DFT results

PBEsol ΔSCF on r2SCAN+rVV10 geometries run on hydroxylated hexagonal La2O3(0001), with 10.0 OH per nm², surface O atom (bonded to O and 3 La; 2.7 Å below the adsorbate-free surface's top heavy atom) beside reacted F2 (split into 2 × F (on La)), coverage 0.83 per nm² (remark: its lab check passed, but had no case like this; one of several forms of this termination; the surface is metastable, as it has a lower form; the substrate's O line converged slowly; other products may be lower; a little less sure, as it converged slowly) finished: core-level O 1s binding-energy shift (relative to the substrate's own line) = 2.86 eV
HSE06 ΔSCF on r2SCAN geometries run on In-Zn-O in the amorphous phase (In:Zn at. ratio 2:1), O atom (neighbours Zn at 1.88 Å (which has 5 O), Zn at 1.90 Å (4 O), In at 2.05 Å (5 O)), pristine, quenched model 8 (remark: not checked against measurements; a learned potential made the glass) finished: core-level O 1s binding-energy shift (relative to its element's mean in the defect-free film) = -0.70 eV